Calculated properties

optB88-vdW run on Sn4GeSe5 (#166) finished: atomic volume = 28 Å³/atom
GGA-PBEsol run on NiCu3Al2 (#164) finished: N(E) within ~0.2 eV of EF = 0.518 states/eV per atom, Voigt–Reuss–Hill shear modulus = 55.69 GPa, Hill-averaged Young's modulus = 147.8 GPa, C11 = 209.3 GPa, C12 = 113.8 GPa, C13 = 88.52 GPa
r2SCAN+rVV10 run on HfMoCo4 (#216) finished: atomic volume = 12 Å³/atom
r²SCAN run on MgScTiCSn (#47), uniaxially strained by +2.25% along [010] (remark: without LO-TO splitting) finished: highest Γ-point phonon frequency = 570 cm^-1
PBEsol+D3(BJ) run on Rb4ClBr3 (#221), uniaxially strained by -2.4% along [110] finished: lowest zone-center optical phonon frequency (negative if imaginary) = 26.72 cm^-1
HSE run on ε-Ag3Sn (#59), uniaxially strained by -1.5% along [010] finished: calculated band-gap energy = 0.0 eV [expt.: unstrained Ag3Sn (Pmmn): band gap 0 eV (a metal, no gap)]
GFN1-xTB (tight binding) run on In4AlGaN6 (#6), +2% strain along the [100] axis, no transverse cell relaxation finished: lowest zone-center optical phonon frequency (negative if imaginary) = 62.09 cm^-1
r²SCAN run on TiRu2Al3 (#123), lattice parameters set to TiCo2Al3 values finished: ρ(300 K) = 14 μΩ cm
rVV10 run on W4SSe7 (#156) finished: atomic volume = 21 Å³/atom
r²SCAN run on Zn2AsN3 (#36) finished: mass density = 5.969 g/cm³, mean distance to the closest neighbouring atom = 1.858 Å, a-axis lattice constant = 9.595 Å, b-axis length = 5.575 Å, lattice constant c = 5.154 Å, mean nearest-neighbour (NN) distance of arsenic for a coordination number of 4 = 1.810 Å
LDA run on Li2MgSnTe4 (#10) (remark: doubtful: it includes the strain energy of another functional's geometry) finished: ΔEf = -0.6 eV atom⁻¹
PET-OMAD-S (machine-learned potential) run on Pb4ZnTeSe4 (#87) finished: ΔEf = -0.4 eV atom⁻¹